Simulation summary

| Compound | Space group | Case | experiment | Theory | Remark | Result |
|---|---|---|---|---|---|---|
| Lu₅Ga₃O | Fmmm | neutral vacancy on the Ga sublattice (14-fold site), 36 atoms/cell | - | rev-vdW-DF2 | - | average DOS within approximately ±0.4 eV of the Fermi level 0.668 states/eV per atom |
| SnZrBr₆ | C2/m | In at the Sn position, site fraction 1/4 | - | r2SCAN+D3(BJ) | - | total spin magnetic moment of the cell 1 μB; maximum local spin moment 0.308 μB |
| TiSn3S6Te2 | P3m1 | neutral Te interstitial, 36-atom cell, from the pure elements | - | SOGGA | doubtful: it includes the strain energy of another functional's geometry | formation energy 1.14 eV |
| MgPd₅Al₂ | Fmmm | - | - | r2SCAN | - | average DOS within approximately ±0.4 eV of the Fermi level 0.331 states/eV per atom |
| PtCu | Pmc21 | - | PtCu (hongshiite, R-3m): density = 15.75 g/cm³ | r2SCAN | - | unit-cell parameter a 3.782 Å; unit-cell edge length b 8.037 Å; unit-cell parameter c 5.339 Å; density ρ 15.88 g/cm³; average nearest-neighbor distance 2.596 Å; minimum interatomic distance 2.548 Å |
| HfZr₂TiMo₂O₁₂ | P1 | - | - | PBEsol | - | net magnetic moment μ 0.22 Bohr magnetons per atom |
| Sr₂Ag₄GaSn₃ | C222 | Ba at the Sr position, site fraction 1/6 | - | r2SCAN+SOC | - | average DOS within approximately ±0.4 eV of the Fermi level 0.440 states/eV per atom |
| CdZn₃SnO₆ | R3m | neutral vacancy on the O sublattice (next to 4 Zn), 33-atom supercell, elemental reference states | - | r2SCAN+D3(BJ) | - | formation energy 3.00 eV |
| Al2B4N5As | R3 | neutral B interstitial, 48-atom cell | - | PBEsol | - | calculated largest Eg near the Fermi energy 1.210 eV; calculated occupied-unoccupied gap 0.113 eV |
| Ti₄SiC₂As | P6̄m2 | (112̄0) face, film thickness 4.6 Å | - | r2SCAN | - | average nearest-neighbor distance 2.157 Å; film thickness (nucleus to nucleus) 3.995 Å; minimum interatomic distance 2.003 Å |
| Al₂GeSe | I4̄2d | P at the Se position, site fraction 1/10 | - | HSE06 | doubtful: it includes the strain energy of another functional's geometry | substitution energy E_sub 1.42 eV |
| MnRe₅Cd₂Ge₄ | Cmmm | - | - | r2SCAN | not the ground state | average DOS within approximately ±0.4 eV of the Fermi level 0.541 states/eV per atom; spin polarisation in the vicinity of the Fermi level -12.72 %; Hill shear modulus 83.46 GPa; modulus of elasticity (Hill average) 214.4 GPa; maximum local spin moment 3.696 μB; isotropic Poisson ratio (VRH) 0.285 |
| BaAgSi | P2₁3 | Ca at the Ba position, site fraction 1/8 | - | r2SCAN | - | average DOS within approximately ±0.4 eV of the Fermi level 0.483 states/eV per atom |
| HfPdGe | P6₃mc | neutral vacancy on the Hf sublattice, 36 atoms/cell | - | PBEsol | - | average DOS within approximately ±0.4 eV of the Fermi level 0.411 states/eV per atom |
| Nb₃MoRu | Cmcm | (010) face, film thickness 16.1 Å | - | vdW-DF-cx | - | average DOS within approximately ±0.2 eV of the Fermi level 0.908 states/eV per atom |
| Sn2Ge3C | Cm | - | - | SOGGA | - | average DOS within approximately ±0.4 eV of the Fermi level 0.163 states/eV per atom |
| CaMg₂Ir | Cmcm | (001) face, film thickness 12.0 Å | - | r2SCAN | - | average DOS within approximately ±0.2 eV of the Fermi level 0.351 states/eV per atom |
| La₅IrGa₂ | Pbam | (100) face, film thickness 11.9 Å | - | PBEsol | - | work function Φ 2.58 eV |
| thiodithiazyl dichloride (N₂S₃Cl₂) | P2₁ | two-dimensional (2D) nanosheet, 2-layer-thick film | - | PET-MAD-S 1.6+D3(BJ) (machine-learned potential) | - | energy of cleavage 0.35 J/m² |
| Ca3La6B2CSn3 | C2/m | - | - | PBEsol | - | heat of formation -0.35 eV per atom |
| Au₂Sn | I4/mmm | - | - | PBEsol | - | heat of formation -0.12 eV per atom |
| Sr₂Pd₄SnSb₃ | P4̄m2 | - | - | MS-B86bl | - | average DOS within approximately ±0.4 eV of the Fermi level 0.472 states/eV per atom |
| Mn₂Co₄AlGe | R3̄m | - | - | r2SCAN | - | average DOS within approximately ±0.4 eV of the Fermi level 0.511 states/eV per atom; spin polarisation in the vicinity of the Fermi level 40.74 %; maximum local spin moment 3.075 μB |
| ZnAlNO | Pca2₁ | - | - | r2SCAN+D3(BJ)-ATM | - | volume 10.9 Å³ per atom |